Calculated properties

r²SCAN+rVV10 run on monoclinic CaZn2Te3 [Cc, #9] finished: magnetic moment = 0.00 μB per atom